| Crystal | Symmetry | System | Theory | Remark | E_surf [J/m2] |
|---|---|---|---|---|---|
| Cs2(N3)Br | I4/mmm | (1 1 2) surface plane | r²SCAN+rVV10 | - | 0.24 |
| CaSnSeS | R3m | (10-17) surface plane | r²SCAN+rVV10 | - | 0.43 |
| Mn3Fe9Si4 | Amm2 | (142) surface | r2SCAN | - | 1.71 |
| CsLa2RuTe2 | P-3m1 | (01-12) surface plane | r2SCAN | perhaps lowered by a distortion | 0.02 |
| CdTe3 | P-3m1 | (10-10) surface plane | r²SCAN+rVV10 | perhaps lowered by a distortion | 0.10 |
| Y4GaThS4 | I4/m | (1 1 0) surface plane | PBEsol | - | 0.98 |
| ThRh2Ge2 | I4/mmm | (1 0 3) surface plane | r2SCAN | - | 1.11 |
| Hg5Ga2Se8 | P-4 | (0 0 1) surface plane | r2SCAN | - | 0.16 |
| Mg14Cd7Zn13PdSe35 | P1 | (0 1 0) surface plane | r2SCAN | - | 0.38 |
| Ba2Zr2CdAl7 | P-3m1 | (0001) surface plane | r2SCAN | - | 0.25 |
| red zinc diphosphide | - | (1 1 2) surface plane | r2SCAN | - | 0.86 |
| Ta2N3 | P-4m2 | (101) surface | r2SCAN | - | 1.84 |
| HfW3C4 | R3m | (01-18) surface | r2SCAN | - | 2.81 |
| Sr16Ge3As2Te7 | P1 | (1 0 0) surface plane | r²SCAN+rVV10 | may be polar | 0.62 |
| Ga2S3 | I-42d | (112) surface | r2SCAN | - | 0.41 |
| PdXe35 | P-6m2 | (10-10) surface plane | r²SCAN+rVV10 | - | 0.08 |